Simulation summary

Hf₄Al₂CN (P3̄m1); PBEsol; lowest Γ-point phonon frequency excluding acoustic modes (imaginary reported as negative): 56.36 cm^-1; phonon contribution to the basal-plane electrical resistivity at room temperature: 21.94 μΩ cm; phonon-limited electrical resistivity ρ_c at room temperature: 28.27 μΩ cm; electron-phonon interaction constant lambda: 0.318; electronic MFP λ_e (T = 300 K): 8.392 nm